Simulation summary

With GGA-PBEsol, we obtain for a (11-20)-oriented surface of GeS (R3m) (11.3 Å film) a mean distance to the nearest neighbour of 2.445 Å, a distance between the film's outermost nuclei of 9.348 Å and a shortest distance between two atoms of 2.389 Å. Calculations on the (11-20) surface of InGaAl2P4 (R3m) (9.8 Å film) with GGA-PBEsol yield a mean distance to the nearest neighbour of 2.366 Å, a distance between the film's outermost nuclei of 8.759 Å and a shortest distance between two atoms of 2.308 Å. Calculations on a (010)-oriented surface of MgSi (P-1) (5.8 Å film) with r2SCAN meta-GGA yield a work function of 3.16 eV. With MACE-MPA-0 (machine-learned potential), we obtain for a (110)-oriented surface of cubic SnTe (6.8 Å film) a surface energy of 0.38 J/m2. Calculations on a neutral silicon interstitial in TaSi4C5 (P3m1) (40-atom cell) with r2SCAN meta-GGA yield a density of states within about 0.4 eV of the Fermi level of 0.159 states/eV per atom. With GGA-PBEsol, we obtain for Ba2ZrHfO6 (P4/mmm) an electron effective mass of 0.48 m_e. With GGA-PBE, we obtain for PtNiGeSi (P4mm) (remark: without LO-TO splitting) a highest zone-center phonon of 285 cm-1. With HSE06@PBE, we obtain for In2AlGaP2As2 (C2) a calculated band gap of 1.60 eV. Calculations on a 2D sheet of Sn2Ge2S3Te (Pm) (1 layer) with DFT-LDA yield an electron effective mass of 0.21 m_e. With GGA-PBEsol, we obtain for a substitutional arsenic impurity at the silicon site in Hf2Zr2Si4Se3S (Cm) (1 in 16) (remark: doubtful: it includes the strain energy of another functional's geometry) a substitution energy of 0.16 eV. Calculations on a neutral interstitial lithium atom in chalcopyrite CuGaTe2 (32-atom cell) with GGA-PBE yield a largest shift of a host atom of 0.141 Å. With GGA-PBEsol, we obtain for a substitutional zinc impurity at the copper site in Cu2GaAlO4 (P-3m1) (under -3% of biaxial strain in the (0001) plane, 1 in 8) a lattice constant a of 2.824 Å, a lattice constant c of 11.60 Å, a mean distance from the doped site to its 2 nearest neighbours of 1.948 Å and a change in volume per atom of 0.892 %.